Simulation summary

We ran GGA-PBEsol on the (100) HoCuS2 surface [Pnma, no. 62] (slab thickness = 6.7 Å) (remark: not the ground state) and found that its mean distance to the nearest neighbour is 2.353 Å, its distance between the film's outermost nuclei is 5.385 Å and its shortest distance between two atoms is 2.262 Å.
We ran r²SCAN on the (10-10) TiIrP surface [P-62m, no. 189] (slab thickness = 16.1 Å) and found that its mean distance to the nearest neighbour is 2.407 Å, its distance between the film's outermost nuclei is 14.86 Å and its shortest distance between two atoms is 2.313 Å.
We ran r²SCAN on the (10-10) surface of Y3PTe2 [P-3m1] (3.6 Å film) and found that its mean distance to the nearest neighbour is 2.875 Å, its distance between the film's outermost nuclei is 3.713 Å and its shortest distance between two atoms is 2.780 Å.
We ran HSE on the (001) surface of PbSeO4 (lead selenate) [P21/c, no. 14] (slab thickness = 7.0 Å) and found that its mean distance to the nearest neighbour is 1.778 Å, its distance between the film's outermost nuclei is 6.672 Å and its shortest distance between two atoms is 1.615 Å.